Formula; Symmetry; Functional; Result
lead titanium oxide (Pb4TiO6); Cc; r2SCAN; "self-trapped electron level depth 1.04 eV; EST (electron) 0.24 eV; energy gain from electron self-localization on a metal or metalloid atom 0.24 eV"
mullite-type Bi2Al4O9; -; r2SCAN; "self-trapped electron level depth 1.18 eV; EST (electron) 0.15 eV"
lutetium titanium oxide (Lu2TiO5); Cmcm; r2SCAN; "self-trapped electron level depth 1.69 eV; EST (electron) 0.75 eV; energy gain from electron self-localization on a metal or metalloid atom 0.75 eV"
Cs2Mo3O10; C2/c; r2SCAN; "self-trapped electron level depth 1.80 eV; EST (electron) 0.81 eV; energy gain from electron self-localization on a metal or metalloid atom 0.81 eV"
tin vanadium oxide (SnV4O12); C2; r2SCAN; "self-trapped electron level depth 1.19 eV; EST (electron) 0.46 eV; V-centered electron polaron level depth 1.19 eV"
lithium copper oxide (Li3CuO3); P4_2/mnm; r2SCAN; "self-trapped electron level depth 1.17 eV; EST (electron) 0.46 eV; Cu-centered electron polaron level depth 1.17 eV"
shcherbinaite (vanadium(V) oxide); -; r2SCAN+rVV10; "self-trapped electron level depth 0.50 eV; EST (electron) 0.14 eV; energy gain from electron self-localization on a metal or metalloid atom 0.14 eV"
MgSn(BO3)2; R-3; r2SCAN; "self-trapped electron level depth 2.19 eV; EST (electron) 0.64 eV; Sn-centered electron polaron level depth 2.19 eV"
Na2TiTeO6; R3; r2SCAN; "self-trapped electron level depth 1.25 eV; EST (electron) 0.39 eV; energy gain from electron self-localization on a metal or metalloid atom 0.39 eV"
bismuth gallium oxide (Bi3Ga5O12); Ia-3d; r2SCAN; "self-trapped electron level depth 1.62 eV; EST (electron) 0.34 eV; energy gain from electron self-localization on a metal or metalloid atom 0.34 eV"
ilmenite-type lithium niobate; R-3; r2SCAN; "self-trapped electron level depth 2.10 eV; EST (electron) 0.84 eV; energy gain from electron self-localization on a metal or metalloid atom 0.84 eV"
YScO2(O2); Cm; r2SCAN; "self-trapped electron level depth 4.09 eV; EST (electron) 2.48 eV"
TiNbSbO6; P-1; r2SCAN; "self-trapped electron level depth 0.72 eV; EST (electron) 0.28 eV"
lutetium tantalum oxide (LuTa7O19); P-6c2; r2SCAN; "self-trapped electron level depth 0.71 eV; EST (electron) 0.26 eV; Ta-centered electron polaron level depth 0.71 eV"
CaZrTi2O7; P-1; r2SCAN; "self-trapped electron level depth 1.34 eV; EST (electron) 0.58 eV; energy gain from electron self-localization on a metal or metalloid atom 0.58 eV"
RbMoSbO6; Ima2; r2SCAN; "self-trapped electron level depth 1.57 eV; EST (electron) 0.67 eV; energy gain from electron self-localization on a metal or metalloid atom 0.67 eV"